We ran r²SCAN ΔSCF on r²SCAN+rVV10 geometries on a surface Ta atom (bonded to 5 N, and to Si of the adsorbate; 0.6 Å below the adsorbate-free surface's top heavy atom) beside intact adsorbed SiCl4 on structurally distorted (100)-oriented cubic TaN with a bare surface (coverage 0.65 per nm²) (remark: its lab check passed, but had no case like this; the thin slab distorts; the surface is metastable, as it has a lower form; partly dissociated, with a bond stretched by over 18%; the slab is probably too thin, so it may be 0.4 eV off; its calibration, in a metal, may not carry over; at best metastable, as a reacted form is lower) and found that its BE(Ta 4f7/2) relative to the Fermi edge with single-line experimental calibration is 23.87 eV.